Computed values

Crystal & Symmetry & Theory & Bulk elastic modulus [GPa] \\
\hline
tetragonal SnCu$_{8}$ & I4/mmm, tetragonal & r²SCAN & 145 \\